Computed values

1. Ta2NbC3 (space group P-6m2): PET-OMAD-S (machine-learned potential) lowest q = 0 optical phonon frequency ν_opt (minus sign if imaginary) 97.93 cm⁻¹
2. In2PAs (space group #156): r2SCAN+D4 lowest q = 0 optical phonon frequency ν_opt (minus sign if imaginary) 37.91 cm⁻¹
3. AlGaB2As4 (space group #111), keeping the AlGaB2P4 lattice: PBEsol lowest q = 0 optical phonon frequency ν_opt (minus sign if imaginary) 73.63 cm⁻¹
4. Mo2Ru2CN3 (space group #156): PET-OMAD-S (machine-learned potential) lowest q = 0 optical phonon frequency ν_opt (minus sign if imaginary) -122.0 cm⁻¹
5. KLiTaNbO6 (space group #146): SevenNet-0 (machine-learned potential) lowest q = 0 optical phonon frequency ν_opt (minus sign if imaginary) 38.09 cm⁻¹
6. HfVO4 (space group #14): MACE-MPA-0 (machine-learned potential) lowest q = 0 optical phonon frequency ν_opt (minus sign if imaginary) -44.05 cm⁻¹
7. 4H-CdTe: PET-MAD-S 1.6 (machine-learned potential) lowest q = 0 optical phonon frequency ν_opt (minus sign if imaginary) 18.79 cm⁻¹
8. δ-WN (space group P-6m2): AM05 lowest q = 0 optical phonon frequency ν_opt (minus sign if imaginary) 484.6 cm⁻¹
9. NbWAl6 (space group #123), at a pressure of 16 GPa: PET-OMat-S (machine-learned potential) lowest q = 0 optical phonon frequency ν_opt (minus sign if imaginary) 137.5 cm⁻¹
10. Ca2SnTeO6 (space group C2/m): SevenNet-l3i5 (machine-learned potential) lowest q = 0 optical phonon frequency ν_opt (minus sign if imaginary) -25.25 cm⁻¹
11. 4H-ZnS (space group #186), strained +4.5% in shear between [11-20] and [1-100]: PBEsol lowest q = 0 optical phonon frequency ν_opt (minus sign if imaginary) 53.99 cm⁻¹, average high-frequency dielectric constant 6.077; vs observed: unstrained ZnS (phase not stated): electronic permittivity 5.13 (square of refractive index)
12. MgZnO2 (space group #160), +1.6% (0001) biaxial strain, out-of-plane dimension fixed: PBE lowest q = 0 optical phonon frequency ν_opt (minus sign if imaginary) 123.4 cm⁻¹, average high-frequency dielectric constant 3.896